Calculated properties

Within transition-state theory on r²SCAN+rVV10, the reaction O-H* + HfCl4 → O-HfCl3* + HCl at a full inhibitor layer of (dimethylamino)dimethyl(octyl)silane (bound by SiMe2(nOct)(NMe2) + H* → SiC10H23* + C2H7N; 2.8 per nm²), less one molecule per cell, on amorphous SiO2 with 4.1 OH per nm² (1.45 nm² cell, gas at 10 Pa) (remark: not checked against measurements; an unconfirmed saddle; one patch of a glass that a learned potential made; the reference layer relaxed to a lower form; the separated products may be too high; the slab has a lower form; with estimated vibrations) is found to have a log10 of the net rate per site in s⁻¹, ignoring competing reactions (150 °C) of 1.4, a log10 of the net rate per site in s⁻¹, ignoring competing reactions (250 °C) of 1.0 and a log10 of the net rate per site in s⁻¹, ignoring competing reactions (350 °C) of 0.8.

The reaction SiH3(NSi2H6) → SiH2(NSi2H6)* + H* at a full inhibitor layer of butanethiol (bound by BuSH → C4H9S* + ½ H2; 6.1 per nm²), less one molecule per cell, on clean (111) surface of copper (simulation cell cross-section 1.48 nm²) was studied in rev-vdW-DF2//r²SCAN+rVV10 (remark: not checked against measurements; from a constrained structure, not a true saddle; the top may be a constrained point on the way into the layer), where its transition-state energy (relative to the separated reactants) equals 0.44 eV, its activation barrier (from the adsorbed state) equals 0.85 eV and its shift of the transition-state energy by the inhibitor (inhibited less uninhibited surface, each at its best site) equals 0.97 eV.

Within transition-state theory on rev-vdW-DF2//r²SCAN+rVV10, ZrCl4 adsorbed on a full inhibitor layer of aniline (bound by aniline → C6H6N* + ½ H2; 4.5 per nm²), less one molecule per cell, on pristine TiN(100) (1.78 nm² slab cell, gas phase at 10 Pa) (remark: not checked against measurements; its electronic state is in doubt; with estimated vibrations) is found to have a log10 of the equilibrium fractional coverage by the intact molecule, ignoring reactions (250 °C) of -2.8.

The reaction [C6H5O]* + MoCl5 → Cl* + [C6H5O]MoCl4* at a full inhibitor layer of phenol (bound by phenol → C6H5O* + ½ H2; 2.7 per nm²) on clean (110) surface of tungsten (simulation cell cross-section 1.48 nm²) was studied in r²SCAN+rVV10, where its reacting Mo-O distance at the transition state equals 2.83 Å, its reacting Mo-Cl distance at the transition state equals 2.62 Å and its reacting Cl-W distance at the transition state equals 3.18 Å.